Simulation summary

Crystal	Symmetry	System	Theory	Result
tetragonal InAg<sub>2</sub>Au	I4/mmm	-	DFT-r2SCAN	electronic DOS in a window of about ±0.4 eV centered on the Fermi energy 0.286 states/eV per atom
tetragonal ZnRh<sub>5</sub>Sc<sub>2</sub>B<sub>2</sub>	P4/mbm	substitutional nitrogen on the boron site (N<sub>B</sub>), 1 out of 8	DFT-HSE06	substitution energy 3.06 eV
rhombohedral BiScTe<sub>3</sub>	R3m	-	PET-OMAD-S+D3(BJ) (machine-learned potential)	minimum optical phonon frequency ω<sub>min</sub> at the Γ point (imaginary modes negative) 47.81 1/cm
β-silyl rubidium	-	-	DFT-r2SCAN	effective mass of electrons 0.70 m0